[HISS] Al-Rh compound AlRh in I4_1/amd, in the AlCu lattice: calculated band gap = 0.00 eV
[r2SCAN meta-GGA] ZnTe (zinc telluride) in P4_2/mnm: calculated band gap = 1.90 eV; vs observed: ZnTe (F-43m): band gap 2.2 eV (approximate)
[HSE12] CoSi2 (cobalt disilicide) in I4/mcm: calculated band gap = 0.00 eV
[DD-r²SCANH] Li-Ti-Rh-Pb compound LiTiRhPb in F-43m: calculated band gap = 1.36 eV
[HISS] tin zinc telluride (Sn4ZnTe5) in I4: calculated band gap = 0.00 eV
[HSE06 hybrid DFT] MgLaPd2 in R-3m: calculated band gap = 0.00 eV
[HSE06 hybrid DFT] In2Al2PAs3 in P3m1: calculated band gap = 1.56 eV
[DFT-LDA] Ca2HgZn3O6 in P3m1 (remark: doubtful: the gap is so narrow that the bands may be crossed or inverted): calculated band gap = 0.09 eV